Calculations on phosgenite-type Pb2(CO3)Br2 with DFT-r2SCAN yield a gap slope with pressure of 8.2 meV/GPa, a calculated gap slope with log volume of -0.35 eV, a calculated least direct gap slope with log volume of -0.35 eV and a hydrostatic bulk modulus of 43.0 GPa.
Calculations on Sn3GeO5 in P21 with DFT-r2SCAN yield a gap slope with pressure of -69.9 meV/GPa, a calculated gap slope with log volume of 2.56 eV, a calculated least direct gap slope with log volume of 1.45 eV and a hydrostatic bulk modulus of 36.7 GPa.
Calculations on Ba2HfO2S2 in I4/mmm with DFT-r2SCAN yield a gap slope with pressure of -21.7 meV/GPa, a calculated gap slope with log volume of 1.64 eV, a calculated least direct gap slope with log volume of 1.65 eV and a hydrostatic bulk modulus of 75.5 GPa.
With DFT-r2SCAN, we obtain for BaGa4O7 in Pmn21 a gap slope with pressure of 10.6 meV/GPa, a calculated gap slope with log volume of -0.44 eV, a calculated least direct gap slope with log volume of -0.44 eV and a hydrostatic bulk modulus of 41.7 GPa.
Calculations on Ba3Co(CN)3 in P63/m with DFT-r2SCAN yield a gap slope with pressure of 16.5 meV/GPa, a calculated gap slope with log volume of -0.92 eV, a calculated least direct gap slope with log volume of -2.69 eV and a hydrostatic bulk modulus of 55.5 GPa.
With r²SCAN+rVV10, we obtain for Tl2AgVS4 in C2/c a gap slope with pressure of -49.8 meV/GPa, a calculated gap slope with log volume of 1.21 eV, a calculated least direct gap slope with log volume of 1.26 eV and a hydrostatic bulk modulus of 24.3 GPa.
With r²SCAN+rVV10, we obtain for C12HNF10 in C2 a gap slope with pressure of -30.6 meV/GPa, a calculated gap slope with log volume of 0.52 eV, a calculated least direct gap slope with log volume of 0.14 eV and a hydrostatic bulk modulus of 17.1 GPa.
Calculations on Ho3CuGeS7 in P63 with DFT-r2SCAN (remark: 4f levels left out) yield a gap slope with pressure of 30.2 meV/GPa, a calculated gap slope with log volume of -1.93 eV, a calculated least direct gap slope with log volume of -1.95 eV and a hydrostatic bulk modulus of 63.9 GPa.
Calculations on Ba4SrHf5O15 in R-3m with DFT-r2SCAN yield a gap slope with pressure of 13.0 meV/GPa, a calculated gap slope with log volume of -2.23 eV and a hydrostatic bulk modulus of 172 GPa.
With r²SCAN+rVV10, we obtain for C28H34CdN6O10 in P-1 a gap slope with pressure of -71.2 meV/GPa, a calculated gap slope with log volume of 1.27 eV, a calculated least direct gap slope with log volume of 1.25 eV and a hydrostatic bulk modulus of 17.8 GPa.
Calculations on C10H5IO3 in P-1 with r²SCAN+rVV10 yield a gap slope with pressure of -170 meV/GPa, a calculated gap slope with log volume of 2.38 eV, a calculated least direct gap slope with log volume of 2.03 eV and a hydrostatic bulk modulus of 14.0 GPa.
Calculations on CaZn2(PO4)2 in P-1 with DFT-r2SCAN yield a gap slope with pressure of 48.1 meV/GPa, a calculated gap slope with log volume of -3.16 eV, a calculated least direct gap slope with log volume of -3.60 eV and a hydrostatic bulk modulus of 65.7 GPa.
With r²SCAN+U, we obtain for CaLaCrVO6 in Pc a gap slope with pressure of -4.0 meV/GPa, a calculated gap slope with log volume of 0.75 eV, a calculated least direct gap slope with log volume of 0.91 eV, a log moment slope with log volume of 0.34 and a hydrostatic bulk modulus of 190 GPa.
With r²SCAN+rVV10, we obtain for Al2Se2S in I41md a gap slope with pressure of -78.8 meV/GPa, a calculated gap slope with log volume of 2.38 eV, a calculated least direct gap slope with log volume of 2.38 eV and a hydrostatic bulk modulus of 30.2 GPa.
Calculations on Pd(BF4)F in P4/n with DFT-r2SCAN yield a gap slope with pressure of -20.3 meV/GPa, a calculated gap slope with log volume of 0.73 eV, a calculated least direct gap slope with log volume of 0.70 eV, a log moment slope with log volume of 0.02 and a hydrostatic bulk modulus of 36.0 GPa.
Calculations on KInS2 in R-3m with DFT-r2SCAN yield a gap slope with pressure of 103 meV/GPa, a calculated gap slope with log volume of -5.16 eV, a calculated least direct gap slope with log volume of -5.28 eV and a hydrostatic bulk modulus of 50.1 GPa.
With DFT-r2SCAN, we obtain for Ba2ZnN2 in I4/mmm a gap slope with pressure of -35.8 meV/GPa, a calculated gap slope with log volume of 2.04 eV, a calculated least direct gap slope with log volume of 3.44 eV and a hydrostatic bulk modulus of 57.0 GPa.
With DFT-r2SCAN, we obtain for AgBi2S3Cl in P21/m a gap slope with pressure of -10.5 meV/GPa, a calculated gap slope with log volume of 0.53 eV, a calculated least direct gap slope with log volume of -0.41 eV and a hydrostatic bulk modulus of 50.3 GPa.
Calculations on EuCrGeO5 in Pbam with r²SCAN+U yield a gap slope with pressure of 4.2 meV/GPa, a calculated gap slope with log volume of -0.75 eV, a calculated least direct gap slope with log volume of -0.71 eV, a log moment slope with log volume of 0.14 and a hydrostatic bulk modulus of 178 GPa.
Calculations on RaRhF6 in R-3m with DFT-r2SCAN yield a gap slope with pressure of -11.6 meV/GPa, a calculated gap slope with log volume of 0.61 eV, a calculated least direct gap slope with log volume of 0.61 eV, a log moment slope with log volume of 0.05 and a hydrostatic bulk modulus of 52.8 GPa.
Calculations on NiFeV4O12 in C2 with r²SCAN+U yield a gap slope with pressure of -31.6 meV/GPa, a calculated gap slope with log volume of 2.09 eV, a calculated least direct gap slope with log volume of 1.78 eV, a log moment slope with log volume of -0.04 and a hydrostatic bulk modulus of 66.0 GPa.
Calculations on GaNbO4 in C2/m with DFT-r2SCAN yield a gap slope with pressure of 8.5 meV/GPa, a calculated gap slope with log volume of -1.60 eV, a calculated least direct gap slope with log volume of -2.60 eV and a hydrostatic bulk modulus of 188 GPa.
With DFT-r2SCAN, we obtain for MgAl2O4 in R3m a gap slope with pressure of 41.4 meV/GPa, a calculated gap slope with log volume of -8.27 eV, a calculated least direct gap slope with log volume of -8.23 eV and a hydrostatic bulk modulus of 200 GPa. Experiment gives MgAl2O4 (cubic, Fd-3m) a bulk modulus of 197.9 GPa.
Calculations on AgP3Se6 in C2 with r²SCAN+rVV10 yield a gap slope with pressure of -159 meV/GPa, a calculated gap slope with log volume of 3.56 eV, a calculated least direct gap slope with log volume of 1.54 eV and a hydrostatic bulk modulus of 22.4 GPa.
With DFT-r2SCAN, we obtain for CuAuS in Cmcm a gap slope with pressure of -5.4 meV/GPa, a calculated gap slope with log volume of 0.37 eV, a calculated least direct gap slope with log volume of 0.12 eV and a hydrostatic bulk modulus of 67.5 GPa.
Calculations on K2PtAs2 in Cmcm with r²SCAN+rVV10 yield a gap slope with pressure of -149 meV/GPa, a calculated gap slope with log volume of 3.89 eV, a calculated least direct gap slope with log volume of 1.58 eV and a hydrostatic bulk modulus of 26.1 GPa.
With r²SCAN+rVV10, we obtain for C9H9ClO3 in P21 a gap slope with pressure of -152 meV/GPa, a calculated gap slope with log volume of 1.74 eV, a calculated least direct gap slope with log volume of 1.50 eV and a hydrostatic bulk modulus of 11.5 GPa.
Calculations on C7H8ClCuN3O2 in P-1 with r²SCAN+rVV10 yield a gap slope with pressure of -7.9 meV/GPa, a calculated gap slope with log volume of 0.15 eV, a calculated least direct gap slope with log volume of 0.12 eV, a log moment slope with log volume of 0.06 and a hydrostatic bulk modulus of 18.4 GPa.
Calculations on NaSbF4 in P21/c with r²SCAN+rVV10 yield a gap slope with pressure of -254 meV/GPa, a calculated gap slope with log volume of 4.70 eV, a calculated least direct gap slope with log volume of 5.51 eV and a hydrostatic bulk modulus of 18.5 GPa.
With r²SCAN+U, we obtain for NiMoO4 in P21/c a gap slope with pressure of -16.5 meV/GPa, a calculated gap slope with log volume of 1.45 eV, a log moment slope with log volume of 0.07 and a hydrostatic bulk modulus of 88.2 GPa.
Calculations on Zn3BeS4 in I-42m with DFT-r2SCAN yield a gap slope with pressure of 62.2 meV/GPa, a calculated gap slope with log volume of -5.16 eV, a calculated least direct gap slope with log volume of -5.16 eV and a hydrostatic bulk modulus of 83.0 GPa.
With DFT-r2SCAN, we obtain for MgAl2TiO6 in R3 a gap slope with pressure of 8.8 meV/GPa, a calculated gap slope with log volume of -1.91 eV, a calculated least direct gap slope with log volume of -1.89 eV and a hydrostatic bulk modulus of 217 GPa.